Computed values

Task: estimate the the study of adsorption in HSE06 (starting from r2SCAN+rVV10's structures) result for the InTh₅Te₄ (001) surface (P2/m) (remark: on one of two sides that nearly tie).
Answer: E_ad of C using HSE06 3.05 eV

Task: estimate the the study of adsorption in HSE06 (starting from r2SCAN+rVV10's structures) result for the (041) surface of IrPt4Cu9Ga2 (Cmmm).
Answer: E_ad of C using HSE06 2.78 eV

Q: What does the study of adsorption in HSE06 (starting from r2SCAN's structures) give for the Mg₄Ta₆Mo₆InGeC₉ (001) surface (Cm)?
A: The E_ad of C using HSE06 is 3.37 eV.